Calculated properties

## monoclinic ZrO2 (P21/c), Nb on Zr's site next to Sc on Zr's site, charge +1, spin 1/2, about C1 symmetry, nucleus: O with 2 Zr at 2.18 to 2.26 Å and 1 Sc at 2.20 Å, with the most spin
PBEsol on HSE06 geometries results
remark: a lower, rearranged state exists
isotropic ¹⁷O HFCC: -19.3 MHz
electron–nuclear dipolar coupling constant T for ¹⁷O (A∥ = A_iso + 2T): -77.8 MHz
e²qQ/h for ¹⁷O: -8.45 MHz
Voronoi atomic spin population ρ: 0.536 electrons